Ti5Mo2 in I4/mmm | SevenNet-l3i5 (machine-learned potential) (remark: doubtful: it relaxed to a cell whose proportions differ from the given one's by over 8%) | Voigt–Reuss–Hill shear modulus 18.21 GPa | Young's modulus (Voigt–Reuss–Hill average) 52.27 GPa | elastic constant C11 172.9 GPa | elastic constant C12 126.6 GPa | elastic constant C13 118.0 GPa | elastic constant C33 147.1 GPa
Ca2PdPt5Al4 in Cmmm, #65 | GGA-PBEsol | ΔEf -1.00 eV per atom